Calculated properties

crystal  space group  system  functional  remark  electronic DOS in a window of about ±0.4 eV centered on the Fermi energy [states/eV per atom]
WOI3  P4_2/mnm  neutral native oxygen interstitial (O_i), 40-atom supercell  rVV10  -  0.604
Hf2Si  I4/mcm  -  HISS  -  0.273
InRh2VNb  I4mm  -  LAK  doubtful: the average over energy may be far from the value at the Fermi level itself, and can even change the other way  0.704
Pd2Si  P31m  lithium-for-silicon substitution (Li_Si) (site 2 of 2), 1/9 substitution  AM05  -  0.321
In3Al5N7P  P3m1  neutral In-on-Al antisite (site 5 of 5), 48-atom cell  PBEsol  -  0.154
Sc25Cd2N27  I4/mmm  middle pair  HSE06  -  0.145
Al8CoHf2  P4/mmm  -  LDA  -  0.373
Hf7C3  R-3m  neutral Hf vacancy (site 1 of 4), 30-atom cell  PBEsol  -  0.671